Compound; Space group; Method; Remark; Energy relative to the composition-weighted average of PbSiGe2 and PbSiC2 in their P-4m2 forms [meV atom⁻¹]
Pb2Si2Ge3C; Fmm2; PBEsol; doubtful: the cell and its end members may not have kept one structure; 75.52
PbSiGeC; I2_12_12_1; optB88-vdW; doubtful: it includes the strain energy of another functional's geometry; 108.4